compound & symmetry & functional & result \\
\hline
La2MnP4Rh3 & No. 115 & r2SCAN & electrons per atom (filled shells, La 5d) 2.3; band centre from the Fermi level (filled shells, La 5d) -3.11 eV; electrons per atom (filled shells, La 4f) 0.2; band centre from the Fermi level (filled shells, La 4f) -2.04 eV; electrons per atom (filled shells, Mn 3d) 5.6; band centre from the Fermi level (filled shells, Mn 3d) -3.11 eV \\
CaK4Np3O12 & No. 229 & r2SCAN+U & volume 15.6 Å³/atom \\
Ir3Mn & No. 139 & r2SCAN & interband ε2 (3 eV) 24; interband ε2 (5 eV) 7.3 \\
rocksalt LaP & No. 225 & r2SCAN+rVV10 & mean Bader basin volume (La) 22.4 Å³; mean Bader basin volume (P) 33.0 Å³ \\
CdCu2S2Se2Si & No. 42 & r2SCAN & distance to the next valence band 0.00 eV \\
Al2Ga2Sr & No. 139 & r2SCAN & plasma frequency 4.39 eV; rms Fermi velocity 7.65 ×10⁵ m/s; resistivity times mean free path 20.9 ×10⁻¹⁶ Ω m²; lowest plasma frequency 2.81 eV; highest plasma frequency 5.00 eV; resistivity times mean free path along best axis 16.7 ×10⁻¹⁶ Ω m² \\
HfLi4O6Pt & No. 5 & r2SCAN & mean Bader charge (Li) 0.90 e; mean Bader charge (Pt) 1.45 e; mean Bader charge (Hf) 2.65 e; mean Bader charge (O) -1.29 e \\
Li3Ho2ErSe6 & C2/m & r2SCAN & formation energy -1.96 eV/atom \\